With r2SCAN, we obtain for Sr$_2$Mg$_6$RhIr (space group Fm$\bar{3}$m, no. 225) an ε″ (interband, 0.5 eV) of 7.8, an ε″ (interband, 0.75 eV) of 10, an ε″ (interband, 1 eV) of 4.5, an ε″ (interband, 1.25 eV) of 3.5, an ε″ (interband, 1.5 eV) of 4.2 and an ε″ (interband, 2 eV) of 12.